Within PBEsol+DMFT, MnFe2Ge in I4/mmm is found to have a largest lasting moment of a d shell in the paramagnet of 2.765 μB and a largest instantaneous moment of a d shell of 3.087 μB.
The point defect As_Ge in Fe3Sn2Ge in P6/mmm (1 out of 6) was studied in PBEsol+DMFT (remark: not the ground state), where its largest lasting moment of a d shell in the paramagnet equals 1.665 μB and its largest instantaneous moment of a d shell equals 2.249 μB.
Ir2CoAl4 in R-3m was studied in PBEsol+DMFT, where its largest lasting moment of a d shell in the paramagnet equals 0.258 μB, its largest instantaneous moment of a d shell equals 1.375 μB and its mass enhancement of the quasiparticles equals 1.218.
Within PBEsol+DMFT, a vanadium dopant on a Mn site in MnIr7 in I4/mmm (1 out of 4) is found to have a largest lasting moment of a d shell in the paramagnet of 3.281 μB and a largest instantaneous moment of a d shell of 3.533 μB.